compound & space group & case & method & remark & result \\
\hline
α-cristobalite SiO2(101) with a single-silanol surface concentration of 4.9 × 10¹⁴ cm⁻² & - & reaction O-Sn(NMe2)2(OH)* + H2O → O-Sn(NMe2)(OH)2* + HNMe2 (co-reactant's ligand exchange; following O-H* + Sn(NMe2)4 → O-Sn(NMe2)3* + HNMe2 and then O-Sn(NMe2)3* + H2O → O-Sn(NMe2)2(OH)* + HNMe2; the grafted Sn is bonded to one O of the surface), lateral cell size 1.63 nm² & rev-vdW-DF2//r2SCAN+rVV10 & r2SCAN+rVV10 missed its lab check on barriers & activation barrier (from the adsorbed state) 0.37 eV; transition-state energy (relative to the separated reactants) -0.42 eV; reverse barrier (from the adsorbed products) 0.85 eV; overall barrier (largest rise from any state to a later one, desorption included) 1.12 eV \\
isolated titanium adatom at a B step on Ti(0001) & - & - & transition-state theory on RPBE with PBEsol's prefactor & the same calculation in r2SCAN+rVV10 missed its lab check on barriers; functionals disagree on its spin; the prefactor is assumed, and may be tenfold off & rate per path of descending the step by exchange (25 °C) 160000 s⁻¹; rate per path of descending the step by exchange (100 °C) 3.9e+06 s⁻¹; rate per path of descending the step by exchange (250 °C) 1.5e+08 s⁻¹; rate per path of descending the step by exchange (400 °C) 1.2e+09 s⁻¹ \\
otherwise clean mixed-dimer InP(001)-(2×4) surface & - & reaction H2(g) + Cl* → H* + HCl(g) (exchange with a surface group; the molecule's H atom bonds to the surface group's Cl atom, and the rest of the molecule stays on the surface) at a surface In atom, H bonded to a neighbouring P, A = 2.77 nm² per cell & transition-state theory on rev-vdW-DF2//r2SCAN+rVV10 & not checked against measurements & log10 of the rate of crossing the barrier in s⁻¹ (from the gas at 1 Torr, per free site, 400 °C) -5.8; log10 of the rate of crossing the barrier in s⁻¹ (from the gas at 1 Torr, per free site, 550 °C) -4.0; log10 of the rate of crossing the barrier in s⁻¹ (from the gas at 1 Torr, per free site, 700 °C) -2.7 \\
the reaction CH2CH(CH2)O* → CH2CHCH2* + O* on Rh(100) & - & - & harmonic transition-state theory on rev-vdW-DF2 & this method missed its lab check on barriers & log10 of the forward rate constant in s⁻¹ (200 °C) 7.4; log10 of the forward rate constant in s⁻¹ (300 °C) 8.5; log10 of the forward rate constant in s⁻¹ (400 °C) 9.3; log10 of the backward rate constant in s⁻¹ (300 °C, per site at unit coverages) 0.9 \\
oxidative addition RhCl(CO)(g) + HBr(g) → RhHBrCl(CO)(g) & - & - & transition-state theory with Eckart tunneling on ωB97M-V//ωB97X-D3(BJ) & this method missed its lab check on rates; needs a change of spin, so may be far slower; may be far slower at low pressure; a path in another spin may be far faster & log10 of the reaction probability per collision (100 °C, triplet path, high-pressure limit) -5.6; log10 of the reaction probability per collision (200 °C, triplet path, high-pressure limit) -4.9; log10 of the reaction probability per collision (300 °C, triplet path, high-pressure limit) -4.4; log10 of the reaction probability per collision (400 °C, triplet path, high-pressure limit) -4.1 \\
OsAl & Pm-3m, cubic & vacancy-mediated migration of Ni, on the Al sublattice, in a pair with one Al vacancy & RPBE on r2SCAN geometries & not checked against measurements; an upper bound; activation energies built on it missed their lab check & migration barrier (in all three dimensions) 3.63 eV; top of the highest hop in which the guest moves (above the lowest guest-vacancy pair) 1.57 eV \\
a-InGaZnO (In:Ga:Zn = 3:2:1) & - & Zn atom (neighbours O at 1.97, 2.04, 2.09 and 2.25 Å; H at 1.73 Å; nearest metal Zn at 3.16 Å; 1.73 Å from the defect) at interstitial H (charge -1; as H on metal; nearest metals Zn at 1.7 Å, In at 2.0 Å, Ga at 3.0 Å, In at 3.3 Å and Zn at 3.4 Å) & LAK ΔSCF on r2SCAN geometries & not checked against measurements; a learned potential made the glass; usually not the lowest form at this charge; includes a lasting rearrangement of the glass; without the cell's charged background, about 0.2 eV higher per unit of positive charge & core-level Zn 2p binding-energy shift (relative to its element's mean in the defect-free film) -0.21 eV \\
cubic Y2O3 & Ia-3, cubic & Ca–N complex (Ca(Y)–N(O)), charge +2, spin 1, on the Y site with 6 O at a mean 2.28 Å, about C1 symmetry, nucleus: Y with 6 O at 2.13 to 2.62 Å, 3.37 Å from the atom with the most spin & PBEsol on HSE06 geometries & - & net spin on the atom (in its Voronoi cell) 0.008 electrons \\